Se vacancy with added H close to the interface between amorphous Al$_{2}$O$_{3}$ and the underlying monolayer WSe$_{2}$, 1L-WSe$_{2}$ side of interface 1, defect-interface separation 1.6 Å; HSE06+D3(BJ) (remark: one site in one model; includes a wider rearrangement of the stack; the passivant doesn't stay bonded at the defect; the defect moves or rebonds away from this site; its depth differs with its charge; not checked against measurements); binding energy (positive if bound) relative to interstitial H 0.4 Å into the amorphous Al2O3 (Fermi level at the VBM of monolayer WSe2): 0.10 eV; binding energy (positive if bound) relative to interstitial H 0.4 Å into the amorphous Al2O3 (Fermi level at mid-gap of monolayer WSe2): 0.10 eV